Calculated properties

Q: What does harmonic transition-state theory on r²SCAN+rVV10//rev-vdW-DF2 give for the elementary step Si₂H₆_ad → 2 SiH₃_ad on Mo(110) with a Br precoverage of 3.6 × 10¹⁴ atoms/cm² (periodic surface cell of 1.12 square nanometres) (remark: the same calculation in rev-vdW-DF2 missed its lab check on clean surfaces' barriers; an adsorbed state may be short-lived; only an estimate, as no saddle converged; further bonds break past the saddle)?
A: The log10 of the backward rate constant in site⁻¹ s⁻¹ at 300 °C and unit coverages is -9.5.

Task: estimate the harmonic transition-state theory on rev-vdW-DF2 result for the reaction Ru(C2H5)Cp(CO)2* → Ru(C2H4)Cp(CO)2* + H* on Ru(10-11) (remark: this method missed its lab check on barriers; a ligand is bound by another atom than usual).
Answer: log10 of the backward rate constant in site⁻¹ s⁻¹ at 300 °C and unit coverages -9.2

Task: estimate the harmonic transition-state theory on optB88-vdW//rev-vdW-DF2 result for the reaction ring-C6* → chain-C6* on Si-terminated tetragonal MoSi2(112) (chain-C6: a chain of bare carbon atoms, ring-C6: a ring of bare carbon atoms) (remark: the same calculation in rev-vdW-DF2 missed its lab check on barriers; the surface itself rearranges).
Answer: decadic logarithm of the backward rate coefficient in s⁻¹ at 300 °C -11.7